DFT results

BaSr2CrF8 [P-1], (110) surface, 10.6 Å film / r²SCAN+rVV10 / γ_surf: 0.46 J m⁻²
SrGaAlSe₄ [P4/nbm, tetragonal], (100)-oriented surface, 15.3 Å thick film / PBEsol / γ_surf: 0.26 J m⁻²
Pb₄GeTe₅ [R3̄m, rhombohedral], (112̄0)-oriented surface, 8.9 Å thick film / rSCAN (remark: doubtful: it includes the strain energy of another functional's geometry) / γ_surf: 0.23 J m⁻²
Ga6PAs5 [C2], (100) surface, 11.9 Å film / PBEsol+D3(BJ) (remark: doubtful: it includes the strain energy of another functional's geometry) / γ_surf: 0.97 J m⁻²
Ta₄Mo₃ [R3̄m, rhombohedral], (0001)-oriented surface, 19.6 Å thick film / WC (remark: doubtful: it includes the strain energy of another functional's geometry) / γ_surf: 3.02 J m⁻²
Ir2Zn2B [P4/mbm], (100) surface, 11.3 Å film / r²SCAN+SOC (remark: doubtful: it includes the strain energy of another functional's geometry) / γ_surf: 2.44 J m⁻²
CaNi₂Ga₂ [P4/nmm, tetragonal], (100)-oriented surface, 4.1 Å thick film / WC / γ_surf: 1.25 J m⁻²
Ti₃Ir [Immm, orthorhombic], (010)-oriented surface, 8.8 Å thick film / r2SCAN / γ_surf: 2.20 J m⁻²
CsSnSb [C2/m, monoclinic], (110)-oriented surface, 8.4 Å thick film / r2SCAN / γ_surf: 0.27 J m⁻²
Mo₃Zn₂N [P4₁32, cubic], (001)-oriented surface, 10.1 Å thick film / vdW-DF-C09 (remark: doubtful: it includes the strain energy of another functional's geometry) / γ_surf: 3.13 J m⁻²
K₂Sn₃Te₅ [C2/m, monoclinic], (100)-oriented surface, 20.4 Å thick film / HSE06 / γ_surf: 0.09 J m⁻²
Cu₆Zn [R3̄, rhombohedral], (101̄1)-oriented surface, 12.7 Å thick film / LDA (remark: doubtful: it includes the strain energy of another functional's geometry) / γ_surf: 2.06 J m⁻²
Sc6RuGa2 [P-62m], (10-10) surface, 13.2 Å film / r²SCAN+SOC (remark: doubtful: it includes the strain energy of another functional's geometry) / γ_surf: 1.35 J m⁻²
Ga₃Al₂P₄Sb [Imm2, orthorhombic], (100)-oriented surface, 7.9 Å thick film / PET-MAD-S 1.6 (machine-learned potential) / γ_surf: 0.78 J m⁻²
BaPt₃ [R3̄m, rhombohedral], (112̄0)-oriented surface, 6.8 Å thick film / HSE06 (remark: doubtful: it includes the strain energy of another functional's geometry) / γ_surf: 1.32 J m⁻²
CoTiO₃ [R3̄, rhombohedral], (0001)-oriented surface, 4.6 Å thick film / MACE-MPA-0 (machine-learned potential) / γ_surf: 0.93 J m⁻²
BaGa [P6₃/mmc, hexagonal], (112̄0)-oriented surface, 11.2 Å thick film / r2SCAN / γ_surf: 0.56 J m⁻²
BaMgS₂ [Pnma, orthorhombic], (100)-oriented surface, 14.3 Å thick film / HSE06 / γ_surf: 0.63 J m⁻²
Co3Ni2 [R-3m], (11-20) surface, 4.9 Å film / MEAM (force field) / γ_surf: 2.03 J m⁻²
Ag₆Al [I4/mmm, tetragonal], (001)-oriented surface, 13.5 Å thick film / vdW-DF3-opt2 (remark: doubtful: it includes the strain energy of another functional's geometry) / γ_surf: 1.10 J m⁻²
TiNi₄Cu₃ [I4/mmm, tetragonal], (100)-oriented surface, 5.5 Å thick film / HSE06 (remark: doubtful: it includes the strain energy of another functional's geometry) / γ_surf: 1.97 J m⁻²
KLi₂LuSb₂ [P3̄m1, trigonal], (112̄0)-oriented surface, 9.2 Å thick film / r2SCAN / γ_surf: 0.48 J m⁻²
Sc₂Hf₂N₃ [C2/m, monoclinic], (110)-oriented surface, 9.1 Å thick film / PBEsol / γ_surf: 2.58 J m⁻²
Pd₂Au₂Ag₃ [C2/m, monoclinic], (110)-oriented surface, 7.3 Å thick film / PBEsol / γ_surf: 1.56 J m⁻²